Simulation summary

* rock-salt indium nitride in No. 225, uniaxial ε_[110] = +3%, ε_⊥ = 0: r2SCAN ΔE vs. the undeformed cell 11.50 meV atom⁻¹, uniaxial stress σ (positive in tension) 9.383 GPa